Simulation summary

| crystal | symmetry | system | functional | calculated band gap in the photodiode [eV] |
|---|---|---|---|---|
| GeSi2O6 | C2/c | - | HSE06, with r2SCAN's spin-orbit correction | 6.63 |
| Sr2Ag5ScS6 | C2/m | - | HSE06, with r2SCAN's spin-orbit correction | 2.06 |
| Ag2GeTe2S | Cmc21 | - | HSE06, with r2SCAN's spin-orbit correction | 0.65 |
| AgZn2InTe4 | I-42m | - | HSE06, with r2SCAN's spin-orbit correction | 1.23 |
| perovskite CdSnO3 | - | - | HSE06, with r2SCAN's spin-orbit correction | 2.57 |
| KScMo2O8 | P-3m1 | - | HSE06, with r2SCAN's spin-orbit correction | 5.17 |
| Sn2MoO5 | P21/c | - | HSE06, with r2SCAN's spin-orbit correction | 2.19 |
| orthorhombic BaSiO3 | - | wavelength: 184, thickness: 2000, diameter: 50, bias: 3, gap: HSE06, bands: semilocal | HSE06, with r2SCAN's spin-orbit correction | 6.37 |
| Ba3OTe2 | P4/nmm | wavelength: 248, thickness: 2000, diameter: 80, bias: 5, gap: HSE06, bands: semilocal | HSE06, with r2SCAN's spin-orbit correction | 1.21 |
| Bi3SbSe6 | P21/m | wavelength: 430, thickness: 500, diameter: 20, bias: 1.2, gap: HSE06, bands: semilocal | HSE06, with r2SCAN's spin-orbit correction | 1.03 |
| ordered Ge0.5Si0.5O2 | P3121 | wavelength: 193, thickness: 2000, diameter: 80, bias: 5, gap: HSE06, bands: semilocal | HSE06, with r2SCAN's spin-orbit correction | 6.51 |
| PbB4O7 | Pmn21 | - | HSE06, with r2SCAN's spin-orbit correction | 5.04 |